Task: estimate the RPBE result for vanadium on a lattice site in Ni (nickel).
Answer: m_loc (solute) -0.6 Bohr magnetons and total magnetization change on defect formation -4.1 Bohr magnetons

Task: estimate the RPBE//rev-vdW-DF2 result for the decomposition of adsorbed Mo(NH)I₂ to adsorbed MoI₂ and NH over the Mo/N-terminated (001) surface of β-Mo₂N (remark: this method puts whole depositions too far uphill; the program warned about an electronic state).
Answer: ΔE_rxn (species adsorbed separately) 0.17 eV